## the first transition state in the aqueous oxidation of the Si-H bond of Si(SiH3)2(OH)-H (a cluster model of silicon) by H2O2 with HF, 3 further explicit waters, etchant at 1 mol/L, its parts already together, multistep oxidation; at this point: Si-O forms and H transfer
ωB97M-V/SMD//B3LYP-D4 results
Si(central)–H(leaving) Wiberg index: 0.89
IAO partial charge of the central Si: 0.68 e
IAO charge on the leaving H: -0.17 e
Si-O Wiberg bond order (forming bond): 0.37

## second transition state in the aqueous cleavage of the Si-H bond of Si-H on the dimer of a nine-atom cage cut from Si(100) and capped with H (a cluster model of silicon) by OH⁻ with N(CH3)4⁺, 3 further explicit waters, etchant at 1 mol/L, its parts already together, associative path; at this point: Si-H breaks and H transfer
ωB97M-V/SMD//B3LYP-D4 results
Si(central)–H(leaving) Wiberg index: 0.17
IAO partial charge of the central Si: 0.57 e
IAO charge on the leaving H: -0.35 e